DFT results

Within GGA-PBE, PbSnO2Se (space group P4/mmm) is found to have a density of states within about 0.2 eV of the Fermi level of 0.119 states/eV per atom.